First-principles data

| crystal | space group | case | functional | remark | WF shift vs. the pristine surface [eV] |
|---|---|---|---|---|---|
| copper | Fm-3m, no. 225 | Co solute atom at the (111) surface, surface: unreconstructed (557), step type: A, terrace width: 12.4 Å, step length per Co: 7.6 Å, substitution site: step-foot Cu (top layer) | DFT-PBEsol | converged only to about 0.04 eV | 0.08 |